{"compound": "monoclinic KVTeO₆", "space_group": "Cc, no. 9", "system": "temperature: 300", "method": "Boltzmann equation in the hybrid HSE06", "κl,avg (HSE06, T = 300 K) [W m-1 K-1]": 1.4, "lowest principal lattice thermal conductivity (LTC) at 300 K from an HSE06 phonon BTE calculation [W m-1 K-1]": 1.26, "κL anisotropy (max/min) at 300 K from the HSE06 phonon BTE": 1.22, "mean relative phonon linewidth at 300 K (HSE06) [%]": 5.3, "coherence fraction κC/κL at 300 K (HSE06, BTE) [%]": 54.83}
{"compound": "cubic LiSc₂Ag intermetallic", "space_group": "F-43m, no. 216", "method": "r2SCAN, for the best-conducting or the mean polarisation", "remark": "above a zero of ε1 at 3.69 eV that is too damped to count", "Epl of the lowest plasmon mode (best-conducting or average polarization) [eV]": 4.94}
{"compound": "trigonal thallium triiodide (TlI₃)", "space_group": "P-3c1, no. 165", "system": "(11-22) slab", "method": "r2SCAN+rVV10", "surface energy σ [J/m²]": 0.23}
{"compound": "monoclinic Tl₂In intermetallic", "space_group": "P2₁/m, no. 11", "method": "optB86b-vdW", "formation energy per atom [eV per atom]": 0.01}